Computed values

compound & space group & method & result \\
\hline
Th$_2$CsAs$_3$ & No. 164 & r²SCAN+rVV10 & theoretical density 6.97 g cm⁻³; energy relative to the most stable decomposition products 4 meV per atom; E$_{coh}$ 5.09 eV per atom \\
Pd$_{16}$Se$_3$ & No. 21 & r2SCAN & formation enthalpy -0.09 eV per atom \\
Al$_3$AsP$_2$ & No. 36 & r2SCAN & theoretical density 2.83 g cm⁻³; energy relative to the most stable decomposition products 8 meV per atom; E$_{coh}$ 4.10 eV per atom \\
Al$_2$Zn$_5$HgCu$_2$Te$_{10}$ & No. 5 & r²SCAN+rVV10 & formation enthalpy -0.44 eV per atom \\
CuZr$_6$Si$_8$S$_4$ & No. 63 & r2SCAN & bulk modulus K 136 GPa \\
AlGaAs$_2$O$_8$ & No. 162 & r²SCAN+rVV10 & G 129 GPa; tensile modulus 324 GPa \\
Au$_5$Ta$_6$C$_4$ & No. 166 & r2SCAN & formation enthalpy -0.44 eV per atom \\
SrTh2Zr6N9 & C2/m & r2SCAN & net magnetic moment μ 0.00 μB/atom \\